{"formula": "TiRhCuSn", "sg": "F-43m, no. 216", "xc": "PET-OMat-S (machine-learned potential)", "remark": "doubtful: the cell is unstable against strain in DFT", "K0 [GPa]": 150}